DFT results

When the (010) surface of BiSb3SeTe5 (Cm) (8.5 Å film) is calculated with PBE+D4 (remark: doubtful: it includes the strain energy of another functional's geometry), the surface energy γ is 0.6 J/m2. When Al2BN3(100) (Cmc21) (film 8.9 angstroms in thickness) is calculated with GGA-PBE, the surface energy γ is 2.6 J/m2. We ran GGA-PBEsol on NbSiC2(10-10) (P63mc) (film 5.5 angstroms in thickness) (remark: doubtful: it includes the strain energy of another functional's geometry) and found that its surface energy γ is 1.9 J/m2. When the (010) surface of WMo (Cmmm) (9.0 Å film) is calculated with MACE-MPA-0 (machine-learned potential), the surface energy γ is 3.0 J/m2.